DFT results

## NbAl3 (niobium trialuminide) [I4/mmm], interstitial chlorine diffusion, at the highest saddle for diffusion within the (001) plane, Cl next to 3 Al and 1 Nb
r2SCAN meta-GGA results
d_min(Cl-Al): 2.09 Å
d_min(Cl-Nb): 2.44 Å
separation of the chlorine atom from the closest ideal Cl-neighboring aluminum lattice site: 1.45 Å
jump length of Cl: 1.76 Å